Compound  Symmetry  Functional  Result
Zn-Ga compound Zn5Ga  Amm2  r²SCAN  mean Bader charge (Zn) 0.02 e; mean Bader charge (Ga) -0.10 e
Ta-Mo-Ir compound Ta6MoIr  I4/mmm  r²SCAN  mean Bader charge (Ta) 0.39 e; mean Bader charge (Mo) -0.38 e; mean Bader charge (Ir) -1.94 e
Ni-Ga-Sn compound Ni5Ga2Sn  I4/mmm  r²SCAN  mean Bader charge (Ni) -0.23 e; mean Bader charge (Ga) 0.32 e; mean Bader charge (Sn) 0.52 e
Sr3O2(AsO4)  Cmc2_1  r²SCAN  mean Bader charge (Sr) 1.63 e; mean Bader charge (As) 2.76 e; mean Bader charge (O) -1.27 e